DFT results

orthorhombic MgRuAl (space group Pmmm); MACE-MPA-0 (machine-learned potential); volume: 18 Å³ per atom